Simulation summary

compound	symmetry	case	method	result	lab value
La2AlNiO6	P4/mmm	-1% biaxial strain in the (001) plane	GGA-PBEsol	lattice constant a 3.758 Å; lattice constant c 7.566 Å; density 7.140 g/cm³; mean distance to the nearest neighbour 2.031 Å; shortest distance from O to its first shell of neighbours 1.879 Å; longest distance from O to its first shell of neighbours 1.903 Å	-
Y2GeSiO7	Cm	-	GGA-PBEsol	lattice constant a 6.917 Å; lattice constant b 9.043 Å; lattice constant c 4.845 Å; density 4.374 g/cm³; mean distance to the nearest neighbour 1.783 Å	-
Pt3Cu	Pmmm	uniaxially strained by +1.2% along [001]	GGA-PBE	lattice constant a 2.761 Å; lattice constant b 3.877 Å; lattice constant c 5.549 Å; density 18.14 g/cm³; mean distance to the nearest neighbour 2.723 Å; shortest distance from Pt to its first shell of neighbours 2.697 Å	-
Ti4AgCu3	Amm2	-	GGA-PBEsol	lattice constant a 3.111 Å; lattice constant b 6.251 Å; lattice constant c 11.91 Å; density 7.026 g/cm³; mean distance to the nearest neighbour 2.594 Å; shortest distance from Ag to its first shell of neighbours 2.658 Å	-
Ca3MgF8	Cmmm	-	GGA-PBE	lattice constant a 7.559 Å; lattice constant b 10.79 Å; lattice constant c 3.843 Å; density 3.140 g/cm³; mean distance to the nearest neighbour 2.271 Å	-
ordered CdS0.25Se0.25Te0.5	P3m1	+0.75% isotropic strain within the (0001) plane	r2SCAN meta-GGA	lattice constant a 4.481 Å; lattice constant c 14.42 Å; density 5.404 g/cm³; mean distance to the nearest neighbour 2.685 Å; shortest distance from Se to its first shell of neighbours 2.662 Å; longest distance from Se to its first shell of neighbours 2.702 Å	-
In2TlGaTe4	I222	-	GGA-PBEsol	lattice constant a 6.903 Å; lattice constant b 8.291 Å; lattice constant c 8.321 Å; density 7.073 g/cm³; mean distance to the nearest neighbour 2.882 Å; shortest distance from In to its first shell of neighbours 2.809 Å	-
PdRuSi	P-62m	-1% isotropic strain within the (0001) plane	GGA-PBEsol	lattice constant a 6.171 Å; lattice constant c 3.721 Å; density 9.562 g/cm³; mean distance to the nearest neighbour 2.386 Å; shortest distance from Ru to its first shell of neighbours 2.325 Å; longest distance from Ru to its first shell of neighbours 2.448 Å	-
InAl4P3As2	R3m	+0.8% biaxial strain in the (0001) plane	GGA-PBE	lattice constant a 4.052 Å; lattice constant c 49.05 Å; density 3.326 g/cm³; mean distance to the nearest neighbour 2.422 Å; shortest distance from As to its first shell of neighbours 2.479 Å; longest distance from As to its first shell of neighbours 2.662 Å	-
TiTaCN	R3m	at 4 GPa	DFT-LDA	lattice constant a 3.037 Å; lattice constant c 14.92 Å; density 10.65 g/cm³; mean distance to the nearest neighbour 2.129 Å; shortest distance from C to its first shell of neighbours 2.100 Å; longest distance from C to its first shell of neighbours 2.153 Å	-
Ba2CaNb3O9	Cmmm	uniaxially strained by -2% along [100]	GGA-PBEsol	lattice constant a 5.614 Å; lattice constant b 17.30 Å; lattice constant c 4.050 Å; density 6.227 g/cm³; mean distance to the nearest neighbour 2.172 Å; shortest distance from Ba to its first shell of neighbours 2.808 Å	-
cobalt digermanide (CoGe2)	Cmce	uniaxially strained by -1% along [010]	GGA-PBEsol	lattice constant a 10.80 Å; lattice constant b 5.541 Å; lattice constant c 5.615 Å; density 8.074 g/cm³; mean distance to the nearest neighbour 2.439 Å; shortest distance from Co to its first shell of neighbours 2.436 Å	unstrained CoGe2 (face-centered orthorhombic): density 7.5 g/cm³